* hydrogen interstitial (H_i) in a-In-Ga-Zn-O with In:Ga:Zn = 10:1:1, model 2 (177 atoms/cell): HSE06 (relaxed in HSE06) + transition-state theory with r2SCAN prefactors (remark: a learned potential made the glass; the activation energy is too high, to judge by measurements) log10 of the defect diffusivity in cm²/s, charge +1, 100 °C -19.5, log10 of the defect diffusivity in cm²/s, charge +1, 200 °C -15.6, log10 of the defect diffusivity in cm²/s, charge +1, 300 °C -13.1, log10 of the defect diffusivity in cm²/s, charge +1, 400 °C -11.4
* H_i in amorphous InGaZnO4 generated with a cooling rate of 3 K/ps, sample mean: HISS + transition-state theory with r2SCAN prefactors (remark: a learned potential made the glass; the activation energy is too high, to judge by measurements) log10 of the defect diffusivity in cm²/s, charge +1, 100 °C -18.3, log10 of the defect diffusivity in cm²/s, charge +1, 200 °C -14.8, log10 of the defect diffusivity in cm²/s, charge +1, 300 °C -12.5
* H interstitial in amorphous Ga-Zn-O (Ga:Zn = 1:1), model 4 (162 atoms/cell): r2SCAN + transition-state theory (remark: a learned potential made the glass; the activation energy is too high, to judge by measurements) log10 of the defect diffusivity in cm²/s, charge +1, 100 °C -15.2, log10 of the defect diffusivity in cm²/s, charge +1, 200 °C -12.4, log10 of the defect diffusivity in cm²/s, charge +1, 300 °C -10.6, log10 of the defect diffusivity in cm²/s, charge +1, 400 °C -9.4
* H interstitial in amorphous In-Si-O (In:Si = 5:1), model 5 (155 atoms/cell): HISS + transition-state theory with r2SCAN prefactors (remark: a learned potential made the glass; the activation energy is too high, to judge by measurements on In-Ga-Zn oxides) log10 of the defect diffusivity in cm²/s, charge +1, 100 °C -17.8, log10 of the defect diffusivity in cm²/s, charge +1, 200 °C -14.3, log10 of the defect diffusivity in cm²/s, charge +1, 300 °C -12.0, log10 of the defect diffusivity in cm²/s, charge +1, 400 °C -10.4
* interstitial H in amorphous In-Ti oxide (In:Ti = 5:1), 155-atom sample no. 6: r2SCAN + transition-state theory (remark: a learned potential made the glass; the activation energy is too high, to judge by measurements on In-Ga-Zn oxides) log10 of the defect diffusivity in cm²/s, charge +1, 100 °C -19.5, log10 of the defect diffusivity in cm²/s, charge +1, 200 °C -15.7, log10 of the defect diffusivity in cm²/s, charge +1, 300 °C -13.3, log10 of the defect diffusivity in cm²/s, charge +1, 400 °C -11.6
* hydrogen interstitial (H_i) in a-In-Ga-Zn-O with In:Ga:Zn = 1:1:4, sample mean: DD-PBE0 + transition-state theory with r2SCAN prefactors (remark: a learned potential made the glass; the activation energy is too high, to judge by measurements) log₁₀(D / cm² s⁻¹) at 100 °C for EF = E_CBM, including trapping at q = -1 -18.3, log₁₀(D / cm² s⁻¹) at 200 °C for EF = E_CBM, including trapping at q = -1 -14.7
* interstitial H in amorphous In-Ga-Mg oxide (In:Ga:Mg = 1:1:1), 154-atom sample no. 4: HSE06 (relaxed in HSE06) + transition-state theory with r2SCAN prefactors (remark: a learned potential made the glass; the activation energy is too high, to judge by measurements on In-Ga-Zn oxides) log₁₀(D / cm² s⁻¹) at 100 °C for EF = E_CBM, including trapping at q = -1 -19.8, log₁₀(D / cm² s⁻¹) at 200 °C for EF = E_CBM, including trapping at q = -1 -15.7, log₁₀(D / cm² s⁻¹) at 300 °C for EF = E_CBM, including trapping at q = -1 -13.1, log₁₀(D / cm² s⁻¹) at 400 °C for EF = E_CBM, including trapping at q = -1 -11.2